Within transition-state theory on optB88-vdW//r²SCAN+rVV10, the reaction C10H23OSi* + H* → C10H24OSi at a full inhibitor layer of (dimethylamino)dimethyl(octyl)silane (bound by SiMe2(nOct)(NMe2) + H* → SiC10H23* + C2H7N; 2.8 per nm²) on amorphous SiO2 with 4.1 OH per nm² (1.45 nm² cell) (remark: r2SCAN+rVV10 missed its lab check on layers' densities and losses; a higher saddle may lie on the way; an unconfirmed saddle; one patch of a glass that a learned potential made; the slab has a lower form; with estimated vibrations) is found to have a Arrhenius activation energy of the forward reaction (250 °C) of 1.65 eV, a log10 of the rate constant of the forward reaction in s⁻¹ (250 °C) of -2.4 and a log10 of the reverse rate constant in s⁻¹ (250 °C) of 12.8.
Within r²SCAN+rVV10, the reaction O-H* + HfCl4 → O-HfCl3* + HCl at a full inhibitor layer of butyl(dimethylamino)dimethylsilane (bound by SiMe2(nBu)(NMe2) + H* → SiC6H15* + C2H7N; 2.5 per nm²) on non-crystalline HfO2 with 6.7 surface OH groups per square nanometer (simulation cell cross-section 1.19 nm²) (remark: not checked against measurements; one patch of a glass that a learned potential made; the top may be a constrained point on the way into the layer) is found to have a transition-state energy (relative to the separated reactants) of 0.91 eV and a shift of the transition-state energy by the inhibitor (inhibited less uninhibited surface, each at its best site) of 2.56 eV.